First-principles data

We ran PBEsol on Cd3HgTe3S (Cm, #8) and found that its volume is 31.8 Å³/atom.